Calculated properties

With r2SCAN+rVV10, we obtain for Mg2SeS in R-3m a calculated electronic band gap of 2.62 eV. Calculations on tetragonal RbCrF3 perovskite in I4/mcm with r2SCAN yield a calculated electronic band gap of 1.64 eV. With r2SCAN, we obtain for RbCo2F7 in P4/mbm a calculated electronic band gap of 1.00 eV. With HSE06, we obtain for LiCu2RhCl6 in C2 a calculated electronic band gap of 2.38 eV. Calculations on BiIrSe3 in Pnma with HSE06 yield a calculated electronic band gap of 0.95 eV. Calculations on caesium sulphide in Pnma with HSE06 yield a calculated electronic band gap of 3.26 eV. With r2SCAN, we obtain for SrBCBr in Cmce a calculated electronic band gap of 1.05 eV. Calculations on NaLiBa2F6 in R-3 with r2SCAN yield a calculated electronic band gap of 7.55 eV.